PBEsol ΔSCF on r²SCAN+rVV10 geometries predicts that an In atom (bonded to 3 N, and to O of the surface) of intact adsorbed In(NMe2)3 on hydroxylated α-Al2O3(0001) slab carrying 15.3 bridging OH groups per square nanometer of surface (coverage 0.73 per nm²) (remark: not checked against measurements) has a core-level In 3d5/2 binding-energy shift (relative to In bonded to 3 N in gaseous In(NMe2)3) of -1.04 eV.
r²SCAN+rVV10 gives N-adsorbed Ag(111) (θ = 1.2 N/nm², initially adsorbate-free surface) (0.86 nm² cell) (remark: this method missed its lab check on level shifts) an electronic work function of 4.85 eV and a ΔWF vs. unmodified surface of 0.35 eV.
rev-vdW-DF2 gives SiHI* → SiI* + H* on Si-terminated HfSi(210) (b < c < a) (remark: not checked against measurements) an energy of reaction with all species adsorbed separately of 0.26 eV.
DD-PBE0 on HSE06 geometries predicts that Pd on the Si site (Pd_{Si}) in 4H-SiC (4H polytype, charge -1, spin 3/2, on the hexagonal site of Si, about C3v symmetry, nucleus: C with 4 Si at 1.88 to 1.89 Å, 4.77 Å from the atom with the most spin, mean of 3 alike) has an isotropic HFCC for ¹³C of 5.35 MHz, a ¹³C anisotropic hyperfine parameter b (A∥ = a + 2b) of 0.97 MHz and a ∫(ρ↑ − ρ↓) dV over the atom's Voronoi cell of 0.026 electrons.
DD-r²SCAN gives Mg on the Ge site (Mg_{Ge}) in alpha-quartz GeO2 (P3121) (in its lowest form at each charge) (remark: not checked against measurements) a min eig(Pij), elastic dipole tensor, q = -2, EF − E_VBM = 0 (positive for expansion) of 0.0 eV, an intermediate principal component of the defect elastic dipole in charge state -2, Fermi energy at the valence-band maximum, positive for a defect that expands the host of 0.6 eV and a largest principal value of the elastic dipole tensor in charge state -2 with the Fermi level at the VBM (positive for lattice expansion) of 3.0 eV.
HSE06+D3(BJ)//r²SCAN+rVV10 predicts that Ti_4 on clean Si(100)-p(2×2) with buckled dimers (lowest form found, unreacted with the surface) (remark: the same calculation in r2SCAN+rVV10 missed its lab check; may include a change of the surface itself; an atom lies within the surface; the intact adatom is only metastable; a much lower form may have been missed; the flat form isn't level) has a cluster binding energy per atom vs. separated adatoms on the surface (positive = bound) of 0.19 eV.
r²SCAN ΔSCF on r²SCAN+rVV10 geometries predicts that a C atom (in C9H15Pt; bonded to 3 H and Pt; 5.8 Å above the adsorbate-free surface's top heavy atom; one of 2 alike) of the adsorbed product of the step Pt(MeCp)Me3 → C9H15Pt* + H* (Pt(MeCp)Me3 dissociates at a C-H bond of the ring's methyl) on bare Pt(111) (coverage 0.94 per nm²) (remark: its lab check passed, but had no case like this; the program warned about the relaxation's electronic state; the product may have lower forms; a charge-transfer final state, so the main line may lie higher) has a C 1s binding energy (referenced to the Fermi level, calibrated to one measured line) of 283.90 eV.
ωB97X-D3(BJ) gives gaseous Pt(MeCp)HMe2⁺ (doublet, rearranged, cation of: hydridodimethyl(methylcyclopentadienyl)platinum) a Hirshfeld charge of the platinum atom of 0.49 e and a Hirshfeld atomic spin population of platinum of 0.41.
RPBE on rescaled rev-vdW-DF2 geometries predicts that Ta in place of one Ti atom 1.0 Å below the Si-terminated C49-TiSi2(021) surface (axes a < c < b) (remark: the same calculation in rev-vdW-DF2 missed its lab check on pure metals; the real surface would probably be partly covered by its own adatoms) has a Ta-for-Ti substitution energy vs. solid tantalum and titanium of 0.44 eV and an E_seg (vs. equivalent site 4.5 Å deep, negative when this site is preferred) of -0.09 eV.
DFT (r2SCAN) gives a Zn atom (bonded to 4 O; 3.71 Å from the defect) at an O vacancy (charge 0; the missing O was bonded to 1 In and 2 Ga; nearest metals Ga at 1.6 Å, In at 1.7 Å, Ga at 2.8 Å, Ga at 3.2 Å and Ga at 3.6 Å) in amorphous indium gallium zinc oxide with an atomic ratio of In:Ga:Zn = 2:3:1 (remark: such values missed their lab check; a learned potential made the glass; includes a lasting rearrangement of the glass) a ⁶⁷Zn C_Q of 21.2 MHz and an asymmetry parameter η of the electric field gradient tensor of 0.30.
LAK on r²SCAN geometries predicts that a Zn atom (bonded to 4 O; to 5 O without the defect; 3.97 Å from the defect) at interstitial H (charge -1; as H on metal; nearest metals Zn at 1.7 Å, In at 1.8 Å, In at 2.6 Å, In at 3.3 Å and Ga at 3.7 Å) in amorphous indium gallium zinc oxide with an atomic ratio of In:Ga:Zn = 3:2:1 (remark: such values missed their lab check; a learned potential made the glass; usually not the lowest form at this charge) has a ⁶⁷Zn C_Q of 47.9 MHz.
G0W0@ωB97X-D3(BJ)//ωB97X-D3(BJ) predicts that gaseous Rh(C2H4)2 (name: bis(ethylene)rhodium) (remark: not checked against measurements) has a negative of the energy of occupied level 1 relative to vacuum, counted from the highest, degenerate levels grouped of 6.9 eV, a negative of the energy of occupied level 2 relative to vacuum, counted from the highest, degenerate levels grouped of 7.5 eV, a negative of the energy of occupied level 3 relative to vacuum, counted from the highest, degenerate levels grouped of 7.7 eV, a negative of the energy of occupied level 4 relative to vacuum, counted from the highest, degenerate levels grouped of 8.4 eV, a negative of the energy of occupied level 5 relative to vacuum, counted from the highest, degenerate levels grouped of 8.7 eV and a negative of the energy of occupied level 6 relative to vacuum, counted from the highest, degenerate levels grouped of 10.1 eV.